Computed values

Task: estimate the classical Monte Carlo in a field (on HSE06's couplings and r2SCAN+U's moments) result for rhombohedral NiPtF6 (space group R-3, no. 148).
Answer: peak entropy change in 5 T per volume 101.1 mJ/(cm³ K) and peak entropy change in 5 T 15.8 J/(kg K)

Q: What does classical Monte Carlo in a field (on HSE06's couplings and r2SCAN+U's moments) give for pyrochlore Mn2Sc2O7?
A: The peak entropy change in 5 T per volume is 59.7 mJ/(cm³ K) and the peak entropy change in 5 T is 12.7 J/(kg K).